Computed values

compound & method & remark & result \\
\hline
a-Hf$_{0.53}$Ge$_{0.28}$Zn$_{0.19}$O$_{x}$ & r2SCAN+rVV10 & a learned potential made the glass & density 7.385 g/cm³; Young's modulus 115 GPa; mean coordination of the cations 5.46; mean bond length 2.018 Å; formation energy -2.84 eV/atom \\
a-Bi$_{0.7}$Zn$_{0.3}$O$_{x}$ & r2SCAN+rVV10 & a learned potential made the glass & density 8.016 g/cm³; Young's modulus 49.7 GPa; mean coordination of the cations 4.60; mean bond length 2.180 Å; formation energy -1.33 eV/atom \\
amorphous tin indium oxide (Sn$_{0.59}$In$_{0.41}$O$_{1.795}$) & r2SCAN+rVV10 & a learned potential made the glass & density 6.654 g/cm³; Young's modulus 120 GPa; mean coordination of the cations 5.82; mean bond length 2.106 Å; formation energy -1.77 eV/atom \\
a-Ta$_{0.36}$Zr$_{0.28}$Y$_{0.2}$Sc$_{0.16}$O$_{x}$ & r2SCAN+rVV10 & a learned potential made the glass & density 6.358 g/cm³; Young's modulus 123 GPa; mean coordination of the cations 6.29; mean bond length 2.118 Å; formation energy -3.49 eV/atom \\
a-Si-Y-Mg-Ta-O-N (cation ratio Si:Y:Mg:Ta = 44:28:20:8, N/(N+O) = 0.17) & a learned potential & - & density 4.056 g/cm³; number density 77.32 atoms/nm³; mean coordination of the cations 5.056 \\
amorphous Ge24Se39Te37 & r2SCAN+rVV10 & a learned potential made the glass & density 4.796 g/cm³; Young's modulus 17.0 GPa; mean coordination 2.52; mean bond length 2.519 Å; formation energy -0.0748 eV/atom \\
a-HfYO$_{x}$ (Hf:Y = 78:22) & r2SCAN+rVV10 & a learned potential made the glass & density 8.503 g/cm³; Young's modulus 134 GPa; mean coordination of the cations 6.37; mean bond length 2.155 Å; formation energy -3.77 eV/atom \\
a-InGeO$_{x}$ (In:Ge = 94:6) & r2SCAN+rVV10 & a learned potential made the glass & density 6.810 g/cm³; Young's modulus 106 GPa; mean coordination of the cations 5.60; mean bond length 2.146 Å; formation energy -1.78 eV/atom \\
a-Sn$_{0.49}$Zn$_{0.39}$Zr$_{0.12}$O$_{x}$ & r2SCAN+rVV10 & a learned potential made the glass & density 6.191 g/cm³; Young's modulus 123 GPa; mean coordination of the cations 5.38; mean bond length 2.054 Å; formation energy -1.96 eV/atom \\
amorphous Co–Nb–Ta alloy (66 at.% Co, 18 at.% Nb and 16 at.% Ta) & DFT (r2SCAN) & a learned potential made the glass & density 10.69 g/cm³; mean coordination 12.4; mean bond length 2.656 Å; formation energy 0.0515 eV/atom \\
amorphous Hf58Ti29Nb8Ge5 oxide & r2SCAN+rVV10 & a learned potential made the glass & density 7.316 g/cm³; Young's modulus 140 GPa; mean coordination of the cations 6.19; mean bond length 2.049 Å; formation energy -3.43 eV/atom \\
a-As–Sb–Se (9 at.% As, 59 at.% Sb and 32 at.% Se) & r2SCAN+rVV10 & a learned potential made the glass & density 5.684 g/cm³; Young's modulus 26.2 GPa; mean coordination 2.80; mean bond length 2.748 Å; formation energy -0.0260 eV/atom \\
amorphous Si73Zr12Ti9B6 oxide & r2SCAN+rVV10 & a learned potential made the glass & density 2.624 g/cm³; Young's modulus 61.2 GPa; mean coordination of the cations 4.07; mean bond length 1.683 Å; formation energy -3.03 eV/atom \\
a-Na$_{0.34}$Al$_{0.31}$Si$_{0.2}$Mg$_{0.15}$O$_{x}$ & r2SCAN+rVV10 & a learned potential made the glass & density 2.577 g/cm³; Young's modulus 72.0 GPa; mean coordination of the cations 4.47; mean bond length 2.028 Å; formation energy -2.85 eV/atom \\
amorphous Sb19Si18Te63 & r2SCAN+rVV10 & a learned potential made the glass & density 5.109 g/cm³; Young's modulus 19.8 GPa; mean coordination 2.62; mean bond length 2.698 Å; formation energy 0.0120 eV/atom \\
amorphous Hf58Al22Zr20 oxide & r2SCAN+rVV10 & a learned potential made the glass & density 7.623 g/cm³; Young's modulus 150 GPa; mean coordination of the cations 6.11; mean bond length 2.066 Å; formation energy -3.62 eV/atom \\
amorphous Al50Si50 oxynitride with 44% N & r2SCAN+rVV10 & a learned potential made the glass & density 2.947 g/cm³; Young's modulus 173 GPa; mean coordination of the cations 4.16; mean bond length 1.772 Å; formation energy -2.18 eV/atom \\
a-Zr$_{0.54}$Ta$_{0.34}$Sc$_{0.12}$O$_{x}$ & r2SCAN+rVV10 & a learned potential made the glass & density 6.272 g/cm³; Young's modulus 123 GPa; mean coordination of the cations 6.29; mean bond length 2.083 Å; formation energy -3.44 eV/atom \\
a-Ge–As–Te (42 at.% Ge, 21 at.% As and 37 at.% Te) & r2SCAN+rVV10 & a learned potential made the glass & density 5.345 g/cm³; Young's modulus 31.5 GPa; mean coordination 3.06; mean bond length 2.600 Å; formation energy 0.0805 eV/atom \\
amorphous tin indium gallium oxide (Sn$_{0.43}$In$_{0.33}$Ga$_{0.24}$O$_{1.715}$) & r2SCAN+rVV10 & a learned potential made the glass & density 6.440 g/cm³; Young's modulus 127 GPa; mean coordination of the cations 5.55; mean bond length 2.066 Å; formation energy -1.82 eV/atom \\
amorphous Ni–Ta–Si alloy (61 at.% Ni, 6 at.% Ta and 33 at.% Si) & DFT (r2SCAN) & a learned potential made the glass & density 8.131 g/cm³; mean coordination 11.9; mean bond length 2.515 Å; formation energy -0.418 eV/atom \\
amorphous Si70Ca24B6 oxynitride with 68% N & r2SCAN+rVV10 & a learned potential made the glass & density 2.855 g/cm³; Young's modulus 142 GPa; mean coordination of the cations 4.41; mean bond length 1.951 Å; formation energy -1.75 eV/atom \\
a-Ge–Te–S (43 at.% Ge, 17 at.% Te and 40 at.% S) & r2SCAN+rVV10 & a learned potential made the glass & density 4.032 g/cm³; Young's modulus 26.4 GPa; mean coordination 2.84; mean bond length 2.405 Å; formation energy -0.136 eV/atom \\
a-La-Si-O-N (cation ratio La:Si = 50:50, N/(N+O) = 0.46) & r2SCAN+rVV10 & a learned potential made the glass & density 4.940 g/cm³; Young's modulus 99.2 GPa; mean coordination of the cations 5.47; mean bond length 2.245 Å; formation energy -2.49 eV/atom \\